Relaxed structures from a DFT study of Ge on Al's site next to Ge on Al's site in AlN (P63mc)

They can include metastable forms, forms that only their symmetry keeps from distorting, and reference structures, such as a clean host or a free molecule. Many lattices were held, and may come from another functional. Learned potentials proposed many of the starting structures, and made any amorphous part.

A supercell with the defect (78 Al, 2 Ge and 80 N atoms, charge +1, net moment 1 μB), relaxed in HSE06:
160
Lattice="-12.4285 0 0 6.2142 -5.3817 9.9579 -1.5536 13.4542 0" pbc="T T T"
Al -12.46 1.819 0.017
Al -9.318 1.793 0.016
Al -3.114 1.8 0.002
Al -10.879 4.481 0.004
Al -7.767 4.475 -0.001
Al -9.31 7.148 0.005
Al -4.656 9.871 0
Al -1.544 9.863 0.011
Al -6.194 12.56 0.005
Al -3.129 12.574 0.016
Ge -12.407 12.559 0.081
N -7.786 -0.904 1.888
N -4.669 -0.897 1.903
N -1.569 -0.894 1.91
N -9.335 1.789 1.909
N -6.226 1.784 1.896
N -3.112 1.791 1.901
N -0.012 1.805 1.911
N -10.878 4.486 1.904
N -7.773 4.482 1.9
N -4.665 4.479 1.902
N -1.555 4.49 1.896
N -9.321 7.175 1.904
N -6.216 7.176 1.902
N -3.104 7.18 1.9
N 0.005 7.186 1.896
N -10.877 9.882 1.886
N -7.77 9.867 1.898
N -4.664 9.871 1.901
N -1.553 9.88 1.904
N -10.935 -0.863 2.04
Al -10.896 0.944 2.549
Al -7.778 0.893 2.493
Al -4.667 0.896 2.489
Al -1.561 0.9 2.503
Al -9.325 3.591 2.493
Al -6.223 3.58 2.477
Al -3.104 3.585 2.477
Al -0.006 3.6 2.496
Al -10.874 6.281 2.489
Al -7.769 6.276 2.485
Al -4.66 6.278 2.468
Al -1.546 6.282 2.476
Al -9.322 8.972 2.486
Al -6.216 8.972 2.483
Al -3.109 8.976 2.479
Al 0.001 8.978 2.49
Al -10.884 11.664 2.514
Al -7.775 11.659 2.489
Al -4.675 11.662 2.497
Al -1.603 11.655 2.547
N -9.327 -1.792 4.402
N -6.222 -1.793 4.389
N -3.115 -1.793 4.396
N -0.019 -1.799 4.429
N -7.774 0.894 4.393
N -4.664 0.896 4.389
N -1.554 0.896 4.401
N 1.549 0.917 4.431
N -9.32 3.59 4.394
N -6.221 3.58 4.378
N -3.099 3.582 4.378
N 0 3.592 4.396
N -7.762 6.28 4.393
N -4.654 6.275 4.378
N -1.542 6.279 4.377
N 1.558 6.28 4.39
N -9.325 8.973 4.385
N -6.215 8.968 4.392
N -3.107 8.977 4.38
N 0.001 8.974 4.389
Al -4.659 4.467 4.91
Al -6.207 7.173 4.936
Al -3.092 7.181 4.912
Al -7.772 -0.897 4.987
Al -4.668 -0.897 4.979
Al -1.567 -0.895 4.999
Al 1.544 -0.891 4.986
Al -9.318 1.8 4.996
Al -6.217 1.787 4.972
Al -3.11 1.789 4.975
Al -0.009 1.802 5
Al -7.768 4.483 4.971
Al -1.551 4.486 4.971
Al 1.555 4.486 4.981
Al -9.32 7.179 4.97
Al 0.008 7.178 4.971
Al -7.773 9.868 4.971
Al -4.661 9.869 4.973
Al -1.553 9.862 4.988
Al 1.552 9.867 4.985
N -4.655 4.469 6.825
N -3.093 7.177 6.827
N -6.211 -3.6 6.875
N -3.107 -3.595 6.879
N 0.001 -3.599 6.886
N 3.109 -3.589 6.884
N -7.768 -0.9 6.884
N -4.664 -0.903 6.88
N -1.56 -0.902 6.893
N 1.551 -0.898 6.886
N -6.21 1.792 6.875
N -3.11 1.789 6.875
N -0.004 1.795 6.894
N 3.112 1.798 6.893
N -7.76 4.488 6.879
N -1.552 4.485 6.875
N 1.559 4.487 6.882
N -9.303 7.179 6.875
N -6.166 7.15 6.881
N 0.008 7.177 6.872
Ge -4.599 6.241 7.405
Al -6.216 -1.797 7.469
Al -3.112 -1.794 7.474
Al 0 -1.796 7.47
Al 3.105 -1.793 7.472
Al -7.766 0.895 7.472
Al -4.659 0.89 7.468
Al -1.554 0.892 7.476
Al 1.554 0.897 7.472
Al -6.228 3.572 7.462
Al -3.079 3.566 7.472
Al 0.008 3.588 7.472
Al 3.108 3.59 7.474
Al -7.773 6.27 7.461
Al -1.521 6.267 7.471
Al 1.564 6.281 7.466
Al -6.212 8.985 7.46
Al -3.106 8.987 7.467
Al 0.006 8.968 7.473
Al 3.106 8.972 7.472
N -4.431 6.141 9.216
N -4.69 -4.457 9.366
N -1.561 -4.498 9.362
N 1.554 -4.486 9.37
N 4.655 -4.479 9.373
N -6.22 -1.787 9.368
N -3.112 -1.805 9.374
N -0.001 -1.802 9.371
N 3.106 -1.791 9.372
N -4.658 0.891 9.368
N -1.546 0.882 9.374
N 1.558 0.897 9.375
N 4.665 0.904 9.37
N -3.078 3.545 9.364
N -6.203 3.595 9.358
N 0.011 3.586 9.37
N 3.119 3.598 9.374
N -7.784 6.295 9.37
N -1.508 6.276 9.363
N 1.565 6.282 9.366
Al 0 -3.593 9.955
Al 1.551 -0.899 9.955
Al 4.657 -0.889 9.955
Al -6.208 1.791 9.955
Al 0.002 1.791 9.956
Al 3.11 1.797 9.954
Al -4.623 4.428 9.952
Al -1.541 4.478 9.955
Al -3.048 7.169 9.954
